DFT results

| crystal | space group | case | method | remark | result | measured |
|---|---|---|---|---|---|---|
| 2H-copper aluminum oxide | - | +1.6% [11-20] uniaxial strain | PET-OMat-S (machine-learned potential) | - | ΔE vs. the undeformed cell 1.948 meV per atom; uniaxial stress (tension positive) 3.781 GPa | - |
| SnGeS2Se2 | Cm, no. 8 | (100)-plane biaxial strain: +1% | HSE06+D3 | - | volume per atom 23.6 A^3/atom | - |
| Co3Ge | Fm-3m, no. 225 | - | WC | - | net magnetization 0.95 μB/atom | - |
| PbRuO3 | Pnma | at 6 GPa | r2SCAN | - | D(E) averaged from about 0.4 eV below to about 0.4 eV above E_F 0.351 states/eV per atom; electron spin polarization in an energy window around E_F -60.08 %; largest local spin magnetic moment μ_spin 1.187 μ_B | - |
| magnesium metagermanate (MgGeO3) | P4mm, no. 99 | - | MACE-MPA-0+D3(BJ) (machine-learned potential) | - | ΔE_f -2.09 eV/atom | MgGeO3 (phase not stated): formation enthalpy -1208.3 kJ/mol (298 K) |
| TiNi3 | Pmmn, no. 59 | - | r2SCAN | - | d_max from Ti to its first coordination shell 2.586 Å | - |
| Fe3CoNi4 | P4/mmm, no. 123 | - | PBEsol | - | lattice parameter a 2.457 Å; c-axis length 14.15 Å; mass per unit volume 8.972 g/cc; mean nearest-neighbor separation 2.456 Å | - |
| MgCd4STe4 | I-4m2 | - | SevenNet-l3i5 (machine-learned potential) | - | ΔE_f -0.57 eV/atom | - |
| FePd6Au | P4/mmm | - | PBEsol+DMFT | - | largest local d moment surviving at long times in the paramagnet 3.067 μ_B; largest unscreened (instantaneous) d-shell local moment 3.170 μ_B | - |
| Hf2Ir | I4/mcm | - | PBEsol | - | D(E) averaged from about 0.2 eV below to about 0.2 eV above E_F 0.944 states/eV per atom | - |
| InAl2Sb3 | Imm2, no. 44 | +1.5% [010]/[100] shear strain | MACE-MPA-0 (machine-learned potential) | without LO-TO splitting | maximum zone-center phonon frequency (no LO-TO splitting) 286 cm^-1 | - |
| HgGaCl4 | P-1 | - | HSE06+D3 | - | lattice parameter a 6.549 Å; c-axis length 9.443 Å; mass per unit volume 3.880 g/cc; mean nearest-neighbor separation 2.237 Å; smallest first-neighbour distance of gallium 2.156 Å; d_max from Ga to its first coordination shell 2.273 Å | - |